Negative charge carriers (e⁻) in monoclinic Y₃SbO₃ (space group C2/m, No. 12) was studied in HSE06 + spin-orbit coupling, where its thermopower at 300 K for a doping level of 1e+18 cm⁻³ equals -716 uV/K, its thermopower at 300 K for a doping level of 1e+19 cm⁻³ equals -517 uV/K, its thermopower at 300 K for a doping level of 1e+20 cm⁻³ equals -318 uV/K and its thermopower at 300 K for a doping level of 1e+21 cm⁻³ equals -116 uV/K.
P-type carriers in trigonal AgTaF₆ (space group P3̄1c, No. 163) was studied in r2SCAN + spin-orbit coupling (remark: The holes are so heavy that they may hop rather than move in bands, which the calculation assumes), where its thermopower at 300 K for a doping level of 1e+18 cm⁻³ equals 806 uV/K, its thermopower at 300 K for a doping level of 1e+19 cm⁻³ equals 608 uV/K, its thermopower at 300 K for a doping level of 1e+20 cm⁻³ equals 410 uV/K and its thermopower at 300 K for a doping level of 1e+21 cm⁻³ equals 212 uV/K.
Within r2SCAN + spin-orbit coupling, p-type carriers in triclinic Cu₂ZnSnSe₃S (space group P1, No. 1) (remark: The undoped crystal's own electrons and holes change the coefficient by 10 μV/K or more up to 10¹⁸ per cm³ at 300 K, up to 10¹⁹ at 600 K and up to 10²⁰ at 900 K, and the second set's often at heavier doping and lower temperature too. Those values, of which some even have their sign reversed, hang on the gap, and on giving electrons and holes the same relaxation time. r2SCAN usually makes a gap too narrow. HSE06 gives these bands a gap of 0.86 eV) is found to have a thermopower at 300 K for a doping level of 1e+18 cm⁻³ of 423 uV/K, a thermopower at 300 K for a doping level of 1e+19 cm⁻³ of 333 uV/K, a thermopower at 300 K for a doping level of 1e+20 cm⁻³ of 176 uV/K and a thermopower at 300 K for a doping level of 1e+21 cm⁻³ of 67 uV/K.
Within r2SCAN + spin-orbit coupling, p-type carriers in orthorhombic SrLuCuS₃ (space group Cmcm, No. 63) is found to have a thermopower at 300 K for a doping level of 1e+18 cm⁻³ of 524 uV/K, a thermopower at 300 K for a doping level of 1e+19 cm⁻³ of 330 uV/K, a thermopower at 300 K for a doping level of 1e+20 cm⁻³ of 169 uV/K and a thermopower at 300 K for a doping level of 1e+21 cm⁻³ of 68 uV/K.
Within r2SCAN + spin-orbit coupling, negative charge carriers (e⁻) in stannite Cu₂ZnSnS₄ (remark: The undoped crystal's own electrons and holes change the coefficient by 10 μV/K or more up to 10¹⁸ per cm³ at 600 K and up to 10¹⁹ at 900 K, and the second set's often at heavier doping and lower temperature too. Those values hang on the gap, and on giving electrons and holes the same relaxation time. r2SCAN usually makes a gap too narrow. HSE06 gives these bands a gap of 1.16 eV) is found to have a thermopower at 300 K for a doping level of 1e+18 cm⁻³ of -222 uV/K, a thermopower at 300 K for a doping level of 1e+19 cm⁻³ of -83 uV/K and a thermopower at 300 K for a doping level of 1e+20 cm⁻³ of -45 uV/K.
Within r2SCAN + spin-orbit coupling, electrons in GeO (space group Pca21) is found to have a thermopower at 300 K for a doping level of 1e+18 cm⁻³ of -602 uV/K, a thermopower at 300 K for a doping level of 1e+19 cm⁻³ of -406 uV/K, a thermopower at 300 K for a doping level of 1e+20 cm⁻³ of -225 uV/K and a thermopower at 300 K for a doping level of 1e+21 cm⁻³ of -93 uV/K.
Electrons in K3(CO3)F (space group R-3c) was studied in r2SCAN + spin-orbit coupling, where its thermopower at 300 K for a doping level of 1e+18 cm⁻³ equals -424 uV/K, its thermopower at 300 K for a doping level of 1e+19 cm⁻³ equals -232 uV/K and its thermopower at 300 K for a doping level of 1e+20 cm⁻³ equals -79 uV/K.
Holes in β-Ca2SiO4 (space group P21/c) was studied in r2SCAN + spin-orbit coupling (remark: The holes are so heavy that they may hop rather than move in bands, which the calculation assumes), where its thermopower at 300 K for a doping level of 1e+18 cm⁻³ equals 780 uV/K, its thermopower at 300 K for a doping level of 1e+19 cm⁻³ equals 582 uV/K, its thermopower at 300 K for a doping level of 1e+20 cm⁻³ equals 384 uV/K and its thermopower at 300 K for a doping level of 1e+21 cm⁻³ equals 190 uV/K.
Within r2SCAN + spin-orbit coupling, negative charge carriers (e⁻) in monoclinic HfGe₂F₈ (space group C2/m, No. 12) is found to have a thermopower at 300 K for a doping level of 1e+18 cm⁻³ of -649 uV/K, a thermopower at 300 K for a doping level of 1e+19 cm⁻³ of -451 uV/K, a thermopower at 300 K for a doping level of 1e+20 cm⁻³ of -256 uV/K and a thermopower at 300 K for a doping level of 1e+21 cm⁻³ of -78 uV/K.
Holes in Nd(OH)2Cl (space group P21/m) was studied in HSE06 hybrid DFT, where its thermopower at 300 K for a doping level of 1e+18 cm⁻³ equals 607 uV/K, its thermopower at 300 K for a doping level of 1e+19 cm⁻³ equals 412 uV/K, its thermopower at 300 K for a doping level of 1e+20 cm⁻³ equals 234 uV/K and its thermopower at 300 K for a doping level of 1e+21 cm⁻³ equals 106 uV/K.
Electrons in Ca2Ta2O7 (space group Fd-3m) was studied in HSE06 + spin-orbit coupling, where its thermopower at 300 K for a doping level of 1e+18 cm⁻³ equals -534 uV/K, its thermopower at 300 K for a doping level of 1e+19 cm⁻³ equals -338 uV/K, its thermopower at 300 K for a doping level of 1e+20 cm⁻³ equals -164 uV/K and its thermopower at 300 K for a doping level of 1e+21 cm⁻³ equals -73 uV/K.
Within HSE06 + spin-orbit coupling, electrons in GaSnSbO6 (space group P-31c) is found to have a thermopower at 300 K for a doping level of 1e+18 cm⁻³ of -305 uV/K, a thermopower at 300 K for a doping level of 1e+19 cm⁻³ of -129 uV/K and a thermopower at 300 K for a doping level of 1e+20 cm⁻³ of -33 uV/K.
Electrons in Ba3(PSe4)(PO4) (space group P-1) was studied in r2SCAN + spin-orbit coupling, where its thermopower at 300 K for a doping level of 1e+18 cm⁻³ equals -502 uV/K, its thermopower at 300 K for a doping level of 1e+19 cm⁻³ equals -309 uV/K, its thermopower at 300 K for a doping level of 1e+20 cm⁻³ equals -139 uV/K and its thermopower at 300 K for a doping level of 1e+21 cm⁻³ equals -12 uV/K.
Negative charge carriers (e⁻) in tetragonal CaLaON (space group P4/mmm, No. 123) was studied in r2SCAN + spin-orbit coupling (remark: The undoped crystal's own electrons and holes change the coefficient by 10 μV/K or more up to 10¹⁹ per cm³ at 600 K and up to 10¹⁹ at 900 K, and the second set's often at heavier doping and lower temperature too. Those values hang on the gap, and on giving electrons and holes the same relaxation time. r2SCAN usually makes a gap too narrow. HSE06 gives these bands a gap of 0.90 eV), where its thermopower at 300 K for a doping level of 1e+18 cm⁻³ equals -402 uV/K, its thermopower at 300 K for a doping level of 1e+19 cm⁻³ equals -213 uV/K, its thermopower at 300 K for a doping level of 1e+20 cm⁻³ equals -71 uV/K and its thermopower at 300 K for a doping level of 1e+21 cm⁻³ equals -33 uV/K.
Within r2SCAN + spin-orbit coupling, negative charge carriers (e⁻) in monoclinic GeIrTe (space group P2₁/c, No. 14) (remark: The undoped crystal's own electrons and holes change the coefficient by 10 μV/K or more up to 10¹⁸ per cm³ at 900 K, and the second set's often at heavier doping and lower temperature too. Those values hang on the gap, and on giving electrons and holes the same relaxation time. r2SCAN usually makes a gap too narrow. HSE06 gives these bands a gap of 1.32 eV) is found to have a thermopower at 300 K for a doping level of 1e+18 cm⁻³ of -430 uV/K, a thermopower at 300 K for a doping level of 1e+19 cm⁻³ of -250 uV/K, a thermopower at 300 K for a doping level of 1e+20 cm⁻³ of -154 uV/K and a thermopower at 300 K for a doping level of 1e+21 cm⁻³ of -93 uV/K.
Negative charge carriers (e⁻) in tetragonal Y₂Hf₂O₅S₂ (space group I4/mmm, No. 139) was studied in HSE06 + spin-orbit coupling, where its thermopower at 300 K for a doping level of 1e+18 cm⁻³ equals -471 uV/K, its thermopower at 300 K for a doping level of 1e+19 cm⁻³ equals -274 uV/K, its thermopower at 300 K for a doping level of 1e+20 cm⁻³ equals -87 uV/K and its thermopower at 300 K for a doping level of 1e+21 cm⁻³ equals -31 uV/K.
P-type carriers in tetragonal ZnBeSe₂ (space group I4̄2d, No. 122) was studied in r2SCAN + spin-orbit coupling, where its thermopower at 300 K for a doping level of 1e+18 cm⁻³ equals 498 uV/K, its thermopower at 300 K for a doping level of 1e+19 cm⁻³ equals 304 uV/K, its thermopower at 300 K for a doping level of 1e+20 cm⁻³ equals 133 uV/K and its thermopower at 300 K for a doping level of 1e+21 cm⁻³ equals 46 uV/K.
Within HSE06 + spin-orbit coupling, p-type carriers in orthorhombic MgB₂C₂ (space group Pnnm, No. 58) is found to have a thermopower at 300 K for a doping level of 1e+18 cm⁻³ of 494 uV/K, a thermopower at 300 K for a doping level of 1e+19 cm⁻³ of 299 uV/K, a thermopower at 300 K for a doping level of 1e+20 cm⁻³ of 129 uV/K and a thermopower at 300 K for a doping level of 1e+21 cm⁻³ of 45 uV/K.
Holes in Cu2BeSnTe4 (space group I-4) was studied in r2SCAN + spin-orbit coupling (remark: The undoped crystal's own electrons and holes change the coefficient by 10 μV/K or more up to 10¹⁸ per cm³ at 300 K, up to 10¹⁹ at 600 K and up to 10²⁰ at 900 K, and the second set's often at heavier doping and lower temperature too. Those values, of which some even have their sign reversed, hang on the gap, and on giving electrons and holes the same relaxation time. r2SCAN usually makes a gap too narrow. HSE06 gives these bands a gap of 0.57 eV), where its thermopower at 300 K for a doping level of 1e+18 cm⁻³ equals 99 uV/K, its thermopower at 300 K for a doping level of 1e+19 cm⁻³ equals 222 uV/K, its thermopower at 300 K for a doping level of 1e+20 cm⁻³ equals 95 uV/K and its thermopower at 300 K for a doping level of 1e+21 cm⁻³ equals 35 uV/K.
Holes in LiAg3O2 (space group Ibam) was studied in HSE06 + spin-orbit coupling, where its thermopower at 300 K for a doping level of 1e+18 cm⁻³ equals 476 uV/K, its thermopower at 300 K for a doping level of 1e+19 cm⁻³ equals 283 uV/K, its thermopower at 300 K for a doping level of 1e+20 cm⁻³ equals 128 uV/K and its thermopower at 300 K for a doping level of 1e+21 cm⁻³ equals 63 uV/K.
P-type carriers in orthorhombic TlAlCl₄ (space group Pnma, No. 62) was studied in r2SCAN + spin-orbit coupling, where its thermopower at 300 K for a doping level of 1e+18 cm⁻³ equals 658 uV/K, its thermopower at 300 K for a doping level of 1e+19 cm⁻³ equals 460 uV/K, its thermopower at 300 K for a doping level of 1e+20 cm⁻³ equals 264 uV/K and its thermopower at 300 K for a doping level of 1e+21 cm⁻³ equals 90 uV/K.
P-type carriers in orthorhombic Cd₂ZnSe₂S (space group Cmc2₁, No. 36) was studied in HSE06 + spin-orbit coupling, where its thermopower at 300 K for a doping level of 1e+18 cm⁻³ equals 465 uV/K, its thermopower at 300 K for a doping level of 1e+19 cm⁻³ equals 277 uV/K, its thermopower at 300 K for a doping level of 1e+20 cm⁻³ equals 136 uV/K and its thermopower at 300 K for a doping level of 1e+21 cm⁻³ equals 44 uV/K.
Within HSE06 hybrid DFT, negative charge carriers (e⁻) in cubic HoPtSb (space group F4̄3m, No. 216) is found to have a thermopower at 300 K for a doping level of 1e+18 cm⁻³ of -297 uV/K, a thermopower at 300 K for a doping level of 1e+19 cm⁻³ of -216 uV/K, a thermopower at 300 K for a doping level of 1e+20 cm⁻³ of -177 uV/K and a thermopower at 300 K for a doping level of 1e+21 cm⁻³ of -61 uV/K.
Within HSE06 + spin-orbit coupling, p-type carriers in chalcopyrite ZnSnN₂ is found to have a thermopower at 300 K for a doping level of 1e+18 cm⁻³ of 609 uV/K, a thermopower at 300 K for a doping level of 1e+19 cm⁻³ of 412 uV/K, a thermopower at 300 K for a doping level of 1e+20 cm⁻³ of 224 uV/K and a thermopower at 300 K for a doping level of 1e+21 cm⁻³ of 78 uV/K.